Calculated properties

With PBEsol, we obtain for a substitutional Ni impurity at the Pd site (next to 1 Te) in Pd$_{13}$Te$_{3}$ [#227] (1 in every 26 substituted) a substitution energy of 0.47 eV.
Calculations on a substitutional N impurity at the O site in strontium zinc oxide (SrZnO$_{2}$) [#166] (1 in every 14 substituted) with r2SCAN yield a substitution energy of 5.25 eV.
Calculations on Ta substituting for Cr in K2MgH4Cr2O10 [P-1] (1 in 6) with r²SCAN+rVV10 (remark: doubtful: it includes the strain energy of another functional's geometry) yield a substitution energy of -0.57 eV.
With r2SCAN, we obtain for a substitutional Co impurity at the vanadium site in L10 VIr (1 in every 16 substituted) a substitution energy of 0.64 eV.
Calculations on a substitutional Pt impurity at the Ag site in AgTaS$_{3}$ [#63] (1 in every 6 substituted) with HSE06 (remark: doubtful: it includes the strain energy of another functional's geometry) yield a substitution energy of 1.20 eV.
With r2SCAN, we obtain for a substitutional La impurity at the Y site in YVOSe$_{2}$ [#12] (1 in every 6 substituted) a substitution energy of -0.20 eV.
With r2SCAN, we obtain for a substitutional Ag impurity at the Cu site (site 2 of 2) in gamma′-Cu$_{3}$Al (1 in every 24 substituted) a substitution energy of 0.62 eV.
With r2SCAN, we obtain for a substitutional Li impurity at the Zn site in Ag$_{5}$ZnSb [#123] (1 in every 4 substituted) a substitution energy of -0.39 eV.